amorphous InGaZnO4 quenched at 3 K/ps, O atom (bonded to 3 In and 1 Ga; to 2 In and 1 Ga without the defect; 3.31 Å from the defect) at an O vacancy holding one H (charge +1; as H on metal; the missing O was bonded to 1 In and 2 Ga; nearest metals Ga at 1.5 Å, Ga at 2.0 Å, In at 2.5 Å, In at 3.2 Å and Ga at 3.6 Å) by HSE06 on r2SCAN geometries (remark: such values missed their lab check; a learned potential made the glass; includes a lasting rearrangement of the glass) -> C_Q(¹⁷O) -4.01 MHz